TlSnPTe in Cmc21 by r²SCAN+rVV10 → net moment 0.00 μB per atom
LiYZn2 in Fm-3m by r²SCAN → net moment 0.00 μB per atom